## CdI2-type hafnium disulphide, Sb_Hf
r2SCAN+rVV10 results
remark: this charge state isn't settled
distance from the Sb atom to its nearest neighbour, S (charge +1): 2.52 Å
displacement of the Sb atom from the lattice site (charge +1): 0.01 Å
distance from the Sb atom to its nearest neighbour, S (charge -1): 2.62 Å
displacement of the Sb atom from the lattice site (charge -1): 0.01 Å

## Sb on Mo's site in free-standing monolayer 2H-MoS2
HSE06 results
remark: such sites, shapes and spins missed their lab check
distance from the Sb atom to its nearest neighbour, S (charge -1): 2.50 Å
Bader charge of the Sb atom (charge -1): 1.68 e

## wurtzite cadmium(II) sulfide, Sb_S
r2SCAN+rVV10 results
distance from the Sb atom to its nearest neighbour, S (charge +3): 2.51 Å
displacement of the Sb atom from the lattice site (charge +3): 1.99 Å
distance from the Sb atom to its nearest neighbour, Cd (charge 0): 2.71 Å
displacement of the Sb atom from the lattice site (charge 0): 0.03 Å

## cubic ordered ZnSe0.25S0.75 (P-43m), Sb_Se, ordered alloy
DD-RSH-CAM results
distance from the Sb atom to its nearest neighbour, S (charge +5): 2.44 Å
displacement of the Sb atom from the lattice site (charge +5): 1.93 Å
distance from the Sb atom to its nearest neighbour, Zn (charge +1): 2.61 Å
displacement of the Sb atom from the lattice site (charge +1): 0.05 Å
distance from the Sb atom to its nearest neighbour, Zn (charge 0): 2.55 Å
displacement of the Sb atom from the lattice site (charge 0): 0.03 Å